DFT results

| compound | case | theory | mean distance to the nearest neighbour [Å] | height between the outermost atoms [Å] | distance from a replaced site to the nearest atom of the rest of the film [Å] |
|---|---|---|---|---|---|
| titanium bismuth nitride (Ti6Bi2N) | thin film exposing the (0001) face, thickness t ≈ 14 Å (ordered-cell indices), As substitution at the outermost Bi sites | PBEsol | 2.235 | 11.92 | 2.833 |